When ZnI2O6 (space group P21) (-0.75% biaxial strain in the (001) plane) is calculated with r2SCAN, the longest distance from O to its first shell of neighbours is 2.096 Å and the strain normal to the (001) plane is 0.537 %. When Si2N2O (space group Cmc21) (+2% biaxial strain in the (001) plane) is calculated with PBEsol, the longest distance from O to its first shell of neighbours is 1.647 Å and the strain normal to the (001) plane is -0.684 %. We ran PBE on MgLa2TiO6 (space group P21/c) (at 9 GPa) and found that its longest distance from O to its first shell of neighbours is 2.041 Å and its change in volume is -5.460 %. We ran PBEsol on orthorhombic GaNbO₄ (space group #26) and found that its longest distance from O to its first shell of neighbours is 2.044 Å. When orthorhombic Ta₂O₅ (space group #25) (+0.8% [010] uniaxial strain) is calculated with PBE, the longest distance from O to its first shell of neighbours is 2.158 Å and the mean transverse strain is -0.144 %. We ran PBEsol on monoclinic Y₂GeSiO₇ (space group #8) (-1% isotropic strain within the (001) plane) and found that its longest distance from O to its first shell of neighbours is 1.753 Å and its strain normal to the (001) plane is 1.129 %. We ran PBEsol on orthorhombic ScPb₂NbO₆ (space group #25) (-2% isotropic strain within the (010) plane) and found that its longest distance from O to its first shell of neighbours is 2.171 Å and its strain normal to the (010) plane is 1.407 %. When MgSnO2 (space group Imma) is calculated with PBE+D3(BJ), the longest distance from O to its first shell of neighbours is 2.222 Å. We ran PBEsol on monoclinic LaLuTa₂O₈ (space group #5) (-1.2% isotropic strain within the (100) plane) and found that its longest distance from O to its first shell of neighbours is 1.961 Å and its strain normal to the (100) plane is 0.961 %. We ran PBEsol on orthorhombic HfSnO₄ (space group #65) (+1% [010] uniaxial strain) and found that its longest distance from O to its first shell of neighbours is 2.098 Å and its mean transverse strain is -0.110 %. When orthorhombic Sn₂HfTiO₆ (space group #38) (-1.2% [001] uniaxial strain) is calculated with PBEsol, the longest distance from O to its first shell of neighbours is 2.193 Å and the mean transverse strain is 0.262 %. When orthorhombic Pb₂TiSnO₆ (space group #25) is calculated with PBE, the longest distance from O to its first shell of neighbours is 2.247 Å. We ran PBEsol on Sr2HfRuO6 (space group C2/m) (+0.5% biaxial strain in the (100) plane) and found that its longest distance from O to its first shell of neighbours is 2.054 Å and its strain normal to the (100) plane is -0.248 %. When orthorhombic Ba₂SiO₄ (space group #62) (external pressure of 3 GPa) is calculated with PBEsol, the longest distance from O to its first shell of neighbours is 1.649 Å and the change in volume is -3.486 %. When triclinic In₈GeSiO₁₆ (space group #2) is calculated with PBEsol, the longest distance from O to its first shell of neighbours is 2.300 Å. We ran r2SCAN on huanzalaite (MgWO₄) (-1% isotropic strain within the (010) plane) and found that its longest distance from O to its first shell of neighbours is 2.134 Å and its strain normal to the (010) plane is 0.874 %. We ran PBE on orthorhombic MgCdZn₂O₄ (space group #38) (-1.2% isotropic strain within the (001) plane) and found that its longest distance from O to its first shell of neighbours is 2.246 Å and its strain normal to the (001) plane is 1.174 %. When orthorhombic SiCO₄ (space group #65) (external pressure of 4 GPa) is calculated with PBE+D3(BJ), the longest distance from O to its first shell of neighbours is 1.672 Å and the change in volume is -5.188 %. When orthorhombic Ba₂SrTi₃O₉ (space group #38) is calculated with PBEsol, the longest distance from O to its first shell of neighbours is 2.114 Å. We ran PBEsol on monoclinic ZrTiO₄ (space group #12) (-0.75% isotropic strain within the (010) plane) and found that its longest distance from O to its first shell of neighbours is 2.187 Å and its strain normal to the (010) plane is 0.578 %. When orthorhombic Na₁₂Au₂CuAgO₈ (space group #38) is calculated with PBE, the longest distance from O to its first shell of neighbours is 2.416 Å. When monoclinic InCu₇O₄ (space group #12) (-3% isotropic strain within the (100) plane) is calculated with PBEsol, the longest distance from O to its first shell of neighbours is 1.857 Å and the strain normal to the (100) plane is 5.301 %. We ran PBE on Mg5ZnO6 (space group C2/m) (+2% biaxial strain in the (001) plane) and found that its longest distance from O to its first shell of neighbours is 2.211 Å and its strain normal to the (001) plane is -1.195 %. We ran PBE+D3(BJ) on CrO3 (space group Ama2) (+1.5% uniaxial strain along [001]) and found that its longest distance from O to its first shell of neighbours is 1.756 Å and its mean transverse strain is -0.409 %. We ran PBEsol on γ-TaNO (-1.6% [100] uniaxial strain) and found that its longest distance from O to its first shell of neighbours is 1.983 Å and its mean transverse strain is 0.496 %. When Pb2ZrTiO6 (space group Pmm2) (-0.75% biaxial strain in the (001) plane) is calculated with PBEsol, the longest distance from O to its first shell of neighbours is 2.095 Å and the strain normal to the (001) plane is 1.346 %. We ran PBEsol on monoclinic TaNbO₅ (space group #11) (-4.5% isotropic strain within the (001) plane) and found that its longest distance from O to its first shell of neighbours is 2.328 Å and its strain normal to the (001) plane is 3.841 %. We ran PBEsol on monoclinic ZrO₂ (external pressure of 16 GPa) and found that its longest distance from O to its first shell of neighbours is 2.218 Å and its change in volume is -9.980 %. When Ta2O4S (space group C2/m) (at 6 GPa) is calculated with PBEsol, the longest distance from O to its first shell of neighbours is 1.911 Å and the change in volume is -5.281 %. When orthorhombic Li₄MoCrO₈ (space group #38) (-0.8% [010] uniaxial strain) is calculated with PBEsol, the longest distance from O to its first shell of neighbours is 2.023 Å and the mean transverse strain is 0.158 %. When TiNb2TaO8 (space group Pm) (+1.2% biaxial strain in the (010) plane) is calculated with PBE, the longest distance from O to its first shell of neighbours is 2.222 Å and the strain normal to the (010) plane is -0.956 %. When TiSnO4 (space group Pnc2) (-0.8% uniaxial strain along [010]) is calculated with PBE, the longest distance from O to its first shell of neighbours is 2.233 Å and the mean transverse strain is 0.293 %.